DFT results

* ordered SnSe0.5Te0.5, 2D slab, +1.2% biaxial strain in its plane: DFT (PBEsol) (remark: doubtful: the gap is so narrow that the bands may be inverted) orientationally averaged effective hole mass (harmonic average) 0.084 m_e
* ordered Hf0.5Ti0.5O2 in P4/nmm, #129, on the lattice of HfZrO4: r2SCAN meta-GGA (remark: doubtful) orientationally averaged effective hole mass (harmonic average) 0.627 m_e
* scheelite-type VYO4 in I4_1/a, #88, -3% uniaxial strain along [001]: HSE06 hybrid DFT (remark: doubtful) orientationally averaged effective hole mass (harmonic average) 2.342 m_e
* HfSiO4 in Cmmm, -1.2% biaxial strain in the (010) plane: DFT (PBEsol) orientationally averaged effective hole mass (harmonic average) 1.668 m_e, energy difference ΔE with respect to the unstrained lattice 7.670 meV/atom, ⟨σ∥⟩ (tension positive) -9.950 GPa
* CSe2 in P4_2/mnm, #136: rev-vdW-DF2 (remark: doubtful) orientationally averaged effective hole mass (harmonic average) 0.879 m_e
* CSe in Pnma, #62: rev-vdW-DF2 orientationally averaged effective hole mass (harmonic average) 1.875 m_e
* AgCaTeCl in R-3m, #166: r2SCAN+D3(BJ) orientationally averaged effective hole mass (harmonic average) 0.567 m_e
* Al5B2P2As5 in R3m, #160: r2SCAN meta-GGA orientationally averaged effective hole mass (harmonic average) 0.319 m_e
* Ruddlesden-Popper TiSr2O4: SCAN orientationally averaged effective hole mass (harmonic average) 1.497 m_e
* C6H4ClNO2 in P-1, at 4.5 GPa: rVV10 orientationally averaged effective hole mass (harmonic average) 2.236 m_e
* C20H14MnO10 in P-1, #2: HSE06 hybrid DFT (remark: doubtful) orientationally averaged effective hole mass (harmonic average) 7.502 m_e
* P3Cl14Br in I4/m, #87: r2SCAN meta-GGA (remark: doubtful) orientationally averaged effective hole mass (harmonic average) 8.648 m_e
* C4H9N7 in P21/m, at 8 GPa: HSE06+D3(BJ) (remark: doubtful) orientationally averaged effective hole mass (harmonic average) 3.807 m_e
* SrPb4Te5 in R-3m, #166, +1.6% biaxial strain in the (0001) plane, other dimensions held: DFT (PBEsol) orientationally averaged effective hole mass (harmonic average) 0.185 m_e, energy difference ΔE with respect to the unstrained lattice 4.865 meV/atom, ⟨σ∥⟩ (tension positive) 1.404 GPa
* N in P-1, #2, at 3 GPa: PBEsol+D3 orientationally averaged effective hole mass (harmonic average) 4.276 m_e
* TlBi2S4Cl in C2/m, #12, at 1.5 GPa: mBEEF (remark: doubtful) orientationally averaged effective hole mass (harmonic average) 0.620 m_e
* NaBrF2 in R-3m, at 10 GPa: SCAN+rVV10 orientationally averaged effective hole mass (harmonic average) 0.854 m_e
* HfBa2STe2Se in Immm, #71: r2SCAN meta-GGA orientationally averaged effective hole mass (harmonic average) 0.365 m_e
* CIN in R3m, #160: DFT-LDA orientationally averaged effective hole mass (harmonic average) 1.705 m_e
* KCN in R3m, #160: r2SCAN meta-GGA orientationally averaged effective hole mass (harmonic average) 3.521 m_e
* ordered K1.75Li1.25SbO4 in P2, #3: r2SCAN meta-GGA (remark: doubtful) orientationally averaged effective hole mass (harmonic average) 4.605 m_e
* α-MoNiO4, +1.6% biaxial strain in the (100) plane: r2SCAN+rVV10 (remark: doubtful) orientationally averaged effective hole mass (harmonic average) 3.773 m_e
* RbIBr2 in R-3m, #166: SCAN (remark: doubtful) orientationally averaged effective hole mass (harmonic average) 2.210 m_e
* ordered MgZr0.5Ti0.5O3 in R3, #146, +1.2% biaxial strain in the (11-20) plane: DFT (PBEsol) orientationally averaged effective hole mass (harmonic average) 1.911 m_e, energy difference ΔE with respect to the unstrained lattice 2.500 meV/atom, ⟨σ∥⟩ (tension positive) 3.319 GPa